Simulation summary

With DFT (r2SCAN), we obtain for HfTaNb6 (Amm2, orthorhombic) a nearest neighbours (Nb–Nb) of 2.80 Å, a nearest neighbours (Hf–Nb) of 2.88 Å and a nearest neighbours (Ta–Nb) of 2.88 Å.

Calculations on C8H16CaO9P2 (C2/c, monoclinic) with r²SCAN+rVV10 yield a nearest neighbours (H–O) of 0.97 Å, a nearest neighbours (H–C) of 1.09 Å, a nearest neighbours (C–C) of 1.39 Å, a nearest neighbours (P–O) of 1.52 Å and a nearest neighbours (Ca–O) of 2.35 Å.

Calculations on Ir4PtGa5 (P4/mmm) with DFT (r2SCAN) yield a nearest neighbours (Ir–Ga) of 2.62 Å and a nearest neighbours (Pt–Ga) of 2.73 Å.

Calculations on ordered BaSe0.5S0.5 (R3m, rhombohedral) with r²SCAN+rVV10 yield a nearest neighbours (Ba–S) of 3.19 Å and a nearest neighbours (Ba–Se) of 3.29 Å.

With r²SCAN+rVV10, we obtain for C14H40N6O16 (P-1, triclinic) a nearest neighbours (H–O) of 0.97 Å, a nearest neighbours (H–N) of 1.03 Å, a nearest neighbours (C–H) of 1.09 Å and a nearest neighbours (C–O) of 1.24 Å.

With DFT (r2SCAN), we obtain for Ag9ZnIn2 (P4/mmm, tetragonal) a nearest neighbours (Ag–Ag) of 2.83 Å, a nearest neighbours (Ag–Zn) of 2.83 Å and a nearest neighbours (Ag–In) of 2.95 Å.

With r²SCAN+rVV10, we obtain for NH4B3H8 (Cmcm, orthorhombic) a nearest neighbours (N–H) of 1.02 Å and a nearest neighbours (H–B) of 1.20 Å.

Calculations on NaLiV2O6 (C2/c, monoclinic) with DFT (r2SCAN) yield a nearest neighbours (V–O) of 1.64 Å, a nearest neighbours (Li–O) of 1.95 Å and a nearest neighbours (Na–O) of 2.35 Å.